Computed values

potassium gallium disulfide [I4̄2d, no. 122] (gap: HSE06, wavelength: 1064, thickness: 500) was studied in PBE with independent particles and HSE06's gap, at 1064 nm, where its refractive index at 1064 nm, if that lies below the direct gap equals 2.15 and its birefringence at 1064 nm, if that lies below the direct gap equals 0.110.
Within r2SCAN with independent particles and HSE06's gap, at 1064 nm, Ba₂SrNbO₅(OH) [P1, no. 1] (gap: HSE06, wavelength: 1064, thickness: 500) is found to have a refractive index at 1064 nm, if that lies below the direct gap of 1.95 and a birefringence at 1064 nm, if that lies below the direct gap of 0.066.